DFT results

Within r2SCAN+rVV10, a single Ag adatom on freestanding 1H-MoS2 monolayer with a vertical O_S + O_S substitutional pair (as adsorbed) is found to have a QB(Ag) of 0.35 e, a m_Hirshfeld(Ag) of 0.41 μB, a total magnetization of 1 μB, a minimum Ag–O distance of 2.45 Å and a minimum Ag–S distance of 2.72 Å. Within r2SCAN+rVV10, one Ag atom on free-standing graphene with a 555-777 divacancy (as adsorbed) is found to have a QB(Ag) of 0.41 e, a m_Hirshfeld(Ag) of 0.00 μB, a total magnetization of 0 μB and a minimum Ag–C distance of 2.20 Å. Within r2SCAN meta-GGA, an Ag-on-Zn substitution complexed with H in an interstitial position in wurtzite ZnO (P63mc, No. 186) (charge 0, atom: Ag with 1 H at 1.96 Å, 3 O at 2.18 to 2.20 Å and 2 Zn at 2.82 Å, part of the defect) is found to have a net Bader charge on Ag in the ground state of 0.50 e. Within r2SCAN meta-GGA, an Ag-on-Si substitution in tetragonal MoSi2 (I4/mmm, No. 139) is found to have a net Bader charge of silver of -0.40 e, an atomic magnetic moment of silver of 0.0 μB, a defect relaxation volume of 6.6 Å³, a minimum Ag-Si distance of 2.58 Å and a minimum Ag-Mo distance of 2.70 Å. Ag(i) diffusion in cubic TiC (Fm-3m, No. 225) was studied in r2SCAN meta-GGA, where its Bader charge on Ag in the most stable configuration equals -0.38 e, its Ag magnetic moment in the lowest-energy configuration equals 0.0 μB, its relaxation volume in the lowest-energy state equals 22.5 Å³, its shortest Ag-C distance in the lowest-energy state equals 2.20 Å and its shortest Ag-Ti distance in the lowest-energy state equals 2.40 Å. an extra Ag atom in amorphous As2Se3 (charge 0, mean over cells) was studied in r2SCAN meta-GGA (remark: a learned potential made the glass; charge or spin leaves the guest in some cells), where its Bader charge of Ag at the migration saddle point equals 0.32 e, its saddle-point net spin moment for migration equals 1 μB, its nearest-neighbor distance of Ag at the transition state of migration equals 2.54 Å and its elastic strain energy of the glass network at the migration transition state equals 1.20 eV. Within r2SCAN (VASP), interstitial Ag at the extrinsic stacking fault on (111) in Ge (Fd-3m) (charge +1) is found to have a Bader charge of Ag at the lowest-energy site in or adjacent to the fault of 0.2 e, a distance from Ag to its nearest Ge neighbor at the most energetically favorable site within or next to the fault of 2.712 Å, a Q_Bader(Ag), far from the fault of 0.1 e and a d_min(Ag–Ge) far from the fault of 2.601 Å. Within r2SCAN meta-GGA, an extra Ag atom in amorphous Ti47N33O20 (relaxed from the largest voids, mean over sites) (remark: a learned potential made the glass) is found to have a Bader charge of Ag at rest of -0.02 e, a volume assigned to silver at rest by Bader partitioning of the charge density of 18.0 Å³, a magnetic moment on Ag at its relaxed site of 0.0 μB and a nearest-neighbor distance of Ag in the relaxed structure of 2.36 Å. Within r2SCAN meta-GGA, Ag(i) diffusion in trigonal Ta2N (P-31m, No. 162) is found to have a Bader charge on Ag in the most stable configuration of -0.81 e, an Ag magnetic moment in the lowest-energy configuration of 0.0 μB, a relaxation volume in the lowest-energy state of 17.5 Å³, a shortest Ag-Ta distance in the lowest-energy state of 2.47 Å and a shortest Ag-N distance in the lowest-energy state of 2.59 Å. Within r2SCAN+rVV10, one Ag atom on free-standing monolayer 1H-WS2 with O in place of one S of the upper face (where it lands from above) is found to have a QB(Ag) of 0.26 e, a m_Hirshfeld(Ag) of 0.53 μB, a total magnetization of 1 μB, a minimum Ag–O distance of 2.52 Å and a minimum Ag–S distance of 2.83 Å. an Ag atom inserted into amorphous Ta50C25N25 (largest interstitial voids as initial sites, relaxed, arithmetic mean over sites) was studied in r2SCAN meta-GGA (remark: a learned potential made the glass), where its Bader effective charge of Ag at the easiest hop's saddle, positive for electron loss equals -0.05 e, its Bader volume of Ag at the saddle point of the lowest-barrier hop equals 17.1 Å³, its magnetic moment on Ag at the transition state for the lowest-energy-barrier hop equals 0.0 μB and its nearest-neighbor distance of Ag at the saddle point of the lowest-barrier hop equals 2.15 Å. Within r2SCAN meta-GGA, Ag migration by the interstitial mechanism in Ti2AlC (P63/mmc) is found to have a Bader charge on Ag in the most stable configuration of -2.38 e, an Ag magnetic moment in the lowest-energy configuration of 0.0 μB, a relaxation volume in the lowest-energy state of 15.2 Å³, a shortest Ag-Al distance in the lowest-energy state of 2.34 Å and a shortest Ag-Ti distance in the lowest-energy state of 2.88 Å. An Ag-on-N substitution in orthorhombic MoN (Pnma, No. 62) was studied in r2SCAN meta-GGA, where its net Bader charge of silver equals -0.58 e, its atomic magnetic moment of silver equals 0.0 μB, its defect relaxation volume equals 14.5 Å³, its minimum Ag-Mo distance equals 2.43 Å and its minimum Ag-N distance equals 2.83 Å. Within r2SCAN meta-GGA, an Ag-on-N substitution in cubic TiN (Fm-3m, No. 225) is found to have a net Bader charge of silver of -0.78 e, an atomic magnetic moment of silver of 0.0 μB, a defect relaxation volume of 15.3 Å³, a minimum Ag-Ti distance of 2.39 Å and a minimum Ag-N distance of 3.00 Å. Ag at an Ta site in a-Ta4N (site average) was studied in r2SCAN meta-GGA (remark: a learned potential made the glass), where its QB(Ag) equals -0.74 e, its atoms-in-molecules (AIM) volume of Ag equals 18.7 Å³, its local moment on the Ag atom equals 0.0 μB and its distance from Ag to its nearest neighbor equals 2.48 Å.